Simulation summary

* amorphous InGaZnO$_{4}$, O atom (neighbours Ga at 1.83 Å (which has 4 O), In at 2.11 Å (6 O), In at 2.18 Å (6 O), In at 2.27 Å (6 O)), pristine, quenched model 5, 1 eV broadening, energies calibrated against the measured ZnO peak: r²SCAN with a full core hole (remark: not checked against measurements; a learned potential made the glass) X-ray absorption cross-section σ at O K-edge peak 1 of 2 0.98 Mb, oxygen K-edge photoabsorption cross section at peak 2 of 2 1.01 Mb